trigonal ordered Ge0.25Si0.75 (P3m1) ([0001] axis strained uniaxially by +0.8%) was studied in GW (G0W0@PBE), where its theoretical band gap equals 0.92 eV.